Calculated properties

Crystal; System; Functional; Remark; Result
gas-phase reaction RhHF2 → RhF + HF; -; r2SCAN-D4//PBE0-D3(BJ); "not checked against measurements; the saddle lies below the separated products"; activation enthalpy at 298 K (one step) 92.9 kJ/mol
the gas-phase reaction Mo(NEtMe)6 → Mo(NHMe)(NEtMe)5 + C2H4; -; r2SCAN-D4//PBE0-D3(BJ); "not checked against measurements; the program warned about an electronic state"; activation enthalpy at 298 K (one step) 242.7 kJ/mol
gas-phase reaction ZrCp2Me2 + NH3 → ZrCpMe2(NH2) + CpH; -; r2SCAN-D4//PBE0-D3(BJ); "not checked against measurements; the barrier from the reactants' complex may be much higher"; activation enthalpy at 298 K (one step, from separated reactants) 131.8 kJ/mol
gas-phase reaction Sc(OiPr)3 → Sc(OH)(OiPr)2 + propene; -; ωB97M(2)//PBE0-D3(BJ); not checked against measurements; activation enthalpy at 298 K (one step) 275.6 kJ/mol
gas-phase reaction P(NMe2)3 → PH(NMe2)2 + MeN=CH2; -; CCSD(T)//PBE0-D3(BJ); not checked against measurements; activation enthalpy at 298 K (one step) 265.8 kJ/mol
gas-phase reaction SnH3(SMe) → SnH2 + MeSH; -; ωB97M(2)//PBE0-D3(BJ); not checked against measurements; activation enthalpy at 298 K (one step) 183.5 kJ/mol
gas-phase reaction GaMe2(NEtMe) → GaHMe2 + MeN=CHMe; -; PBE0-D3(BJ); not checked against measurements; "activation enthalpy at 298 K (one step) 145.8 kJ/mol; activation entropy at 298 K and 1 bar (one step) -16 J/(mol K)"
reaction of RuOF4 with N2H4 to form RuO(NH2NH)F3 and HF in the gas phase; -; PW6B95-D3(BJ)//ωB97X-D3(BJ); the same calculation in ωB97M-V missed its lab check on activation energies; activation enthalpy at 298 K (from separated reactants, singlet path) -70.8 kJ/mol
gas-phase reaction TiI4 + H2 → TiHI3 + HI; -; r2SCAN-D4//PBE0-D3(BJ); "not checked against measurements; the saddle lies below the separated products"; activation enthalpy at 298 K (one step, from separated reactants) 164.4 kJ/mol
gas-phase reaction WEt5 → WHEt4 + C2H4; -; ωB97M-V//PBE0-D3(BJ); not checked against measurements; "activation enthalpy at 298 K (one step) 87.2 kJ/mol; Gibbs energy of activation at 298 K and 1 bar (one step) 91 kJ/mol; Gibbs energy of activation at 500 K and 1 bar (one step) 93 kJ/mol; Gibbs energy of activation at 700 K and 1 bar (one step) 95 kJ/mol"
gas-phase reaction WCp2H2 + H2O → WCpH2(OH) + CpH; -; CCSD(T)//PBE0-D3(BJ); "not checked against measurements; the barrier from the reactants' complex may be much higher"; activation enthalpy at 298 K (one step, from separated reactants) 177.1 kJ/mol
the gas-phase ligand exchange ZnCl2 + Si2H6 → ZnHCl + SiH3SiH2Cl; -; PBE0-D3(BJ)//ωB97X-D3(BJ); not checked against measurements; activation enthalpy at 298 K (from separated reactants, singlet path) 80.0 kJ/mol
the gas-phase reaction ZnMe(StBu) → ZnMe(SH) + Me2C=CH2; -; ωB97M(2)//PBE0-D3(BJ); not checked against measurements; activation enthalpy at 298 K (one step) 242.6 kJ/mol
gas-phase reaction InH2(OiPr) → InH2(OH) + propene; -; PBE0-D3(BJ); not checked against measurements; "activation enthalpy at 298 K (one step) 243.3 kJ/mol; activation entropy at 298 K and 1 bar (one step) 6 J/(mol K)"
the gas-phase reaction Zr(NMe2)3(OtBu) → Zr(NMe2)3(OH) + Me2C=CH2; -; CCSD(T)//PBE0-D3(BJ); not checked against measurements; activation enthalpy at 298 K (one step) 264.9 kJ/mol
reaction of SiBr4 with HCOOH to form SiBr3OCHO and HBr in the gas phase; -; PW6B95-D3(BJ)//ωB97X-D3(BJ); "the same calculation in ωB97M-V missed its lab check on activation energies; part of the path wasn't followed, so the barrier may be higher"; activation enthalpy at 298 K (from separated reactants, singlet path) 73.4 kJ/mol
gas-phase reaction Cu(OMe) → CuH + HCHO; -; PBE0-D3(BJ); not checked against measurements; "activation enthalpy at 298 K (one step) 104.7 kJ/mol; activation entropy at 298 K and 1 bar (one step) -9 J/(mol K)"
gas-phase reaction Al(CH3CH(CH3)O)(CH3)2 → AlH(CH3)2 + CH3C(CH3)O; -; RPBE//PBE0-D3(BJ); "the same calculation in ωB97M-V missed its lab check on main-group barriers; the saddle lies below the separated products"; activation enthalpy at 298 K (one step) 120.9 kJ/mol
the gas-phase protolysis Ir(CH2CHCH2)(CO)3 + N2H4 → Ir(NH2NH)(CO)3 + CH3CHCH2; -; r2SCAN-D4//ωB97X-D3(BJ); the same calculation in ωB97M-V missed its lab check on activation energies; activation enthalpy at 298 K (from separated reactants, singlet path) 30.5 kJ/mol
gas-phase reaction Si5H12 + NH3 → Si(SiH3)3(NH2) + SiH4; -; ωB97M(2)//PBE0-D3(BJ); "not checked against measurements; the barrier from the reactants' complex may be much higher"; activation enthalpy at 298 K (one step, from separated reactants) 172.1 kJ/mol
reaction of GeCl4 with CH3OH to form GeCl3OCH3 and HCl in the gas phase; -; ωB97M-V//ωB97X-D3(BJ); this method missed its lab check on activation energies; activation enthalpy at 298 K (from separated reactants, singlet path) 66.3 kJ/mol
SiF4 + SiH2 → SiH2FSiF3 (insertion, gas phase); -; PW6B95-D3(BJ)//ωB97X-D3(BJ); the same calculation in ωB97M-V missed its lab check on activation energies; activation enthalpy at 298 K (from separated reactants, singlet path) 2.3 kJ/mol
gas-phase reaction InH2(NMe2) → InH + HNMe2; -; PBE0-D3(BJ); not checked against measurements; "activation enthalpy at 298 K (one step) 186.7 kJ/mol; activation entropy at 298 K and 1 bar (one step) 11 J/(mol K)"
gas-phase abstraction Ir(MeCp)(chd) + O → Ir(cyclo[C(CH2)CHCHCHCH])(chd) + OH; chd: 1,3-cyclohexadiene; r2SCAN-D4//ωB97X-D3(BJ); "the same calculation in ωB97M-V missed its lab check on activation energies; a lower saddle may exist"; activation enthalpy at 298 K (from separated reactants, triplet path) -45.9 kJ/mol
gas-phase reaction Ga(OtBu)3 + HF → GaF(OtBu)2 + tBuOH; -; PBE0-D3(BJ)//ωB97M-V; "not checked against measurements; the saddle lies below the separated products; the reactants first form a complex; the barrier from the reactants' complex may be much higher"; activation enthalpy at 298 K (one step, from separated reactants) -50.5 kJ/mol
gas-phase addition Nb((CH3)3CN)(N(CH3)2)3 + H2 → NbH((CH3)3CNH)(N(CH3)2)3; -; r2SCAN-D4//ωB97X-D3(BJ); not checked against measurements; activation enthalpy at 298 K (from separated reactants, singlet path) 113.0 kJ/mol
gas-phase reaction Mo(OEt)5 → MoH(OEt)4 + MeCHO; -; ωB97M-V//PBE0-D3(BJ); not checked against measurements; "activation enthalpy at 298 K (one step) 168.1 kJ/mol; Gibbs energy of activation at 298 K and 1 bar (one step) 169 kJ/mol; Gibbs energy of activation at 500 K and 1 bar (one step) 169 kJ/mol; Gibbs energy of activation at 700 K and 1 bar (one step) 169 kJ/mol"
the gas-phase reaction B(NEtMe)3 → BH(NEtMe)2 + MeN=CHMe; -; PBE0-D3(BJ); not checked against measurements; "activation enthalpy at 298 K (one step) 277.3 kJ/mol; activation entropy at 298 K and 1 bar (one step) 12 J/(mol K)"
formation of PtH(CH3)Cl2(CO) from PtCl2(CO) and CH4 by gas-phase oxidative addition; -; PBE0-D3(BJ)//ωB97X-D3(BJ); the same calculation in ωB97M-V missed its lab check on activation energies; activation enthalpy at 298 K (from separated reactants, singlet path) 47.7 kJ/mol
gas-phase reaction Ge(NEt2)4 → Ge(NHEt)(NEt2)3 + C2H4; -; r2SCAN-D4//PBE0-D3(BJ); not checked against measurements; activation enthalpy at 298 K (one step) 258.6 kJ/mol
the gas-phase reaction RuO4 + Si(OH)(CH3)(OSiH3)2 → RuO3(OSi(CH3)(OSiH3)2)(OH); "second reactant: a molecular model of a silanol beside a methyl; surface modeled: a low-k organosilicate"; r2SCAN-D4//ωB97X-D3(BJ); not checked against measurements; activation enthalpy at 298 K (from separated reactants, singlet path) 95.6 kJ/mol
the gas-phase abstraction MoF5 + H → MoF4 + HF; -; r2SCAN-D4//ωB97X-D3(BJ); the same calculation in ωB97M-V missed its lab check on activation energies; activation enthalpy at 298 K (from separated reactants, triplet path) 14.3 kJ/mol